- NaEu2Te3 (C2/c): r2SCAN+rVV10 magnetic moment per atom 2.17 μB/atom
- triclinic EuMoO4Br (P-1): r²SCAN magnetic moment per atom 0.88 μB/atom
- La4CuIn3 (P4/mmm): r²SCAN magnetic moment per atom 0.03 μB/atom
- orthorhombic PaI2Br2 (Cmmm): r2SCAN+rVV10 magnetic moment per atom 0.20 μB/atom
- monoclinic potassium neptunium tin selenide K2NpSnSe4 (P2/m): r2SCAN+rVV10 magnetic moment per atom 0.00 μB/atom
- tetragonal Sr5Ga3 intermetallic (I4/mcm): r²SCAN magnetic moment per atom 0.07 μB/atom
- triclinic vanadium molybdenum oxide V4Mo2O13 (P1): r2SCAN+U magnetic moment per atom 0.32 μB/atom
- orthorhombic zirconium titanium antimonide ZrTi3Sb2 (Pmc2_1): r²SCAN magnetic moment per atom 0.00 μB/atom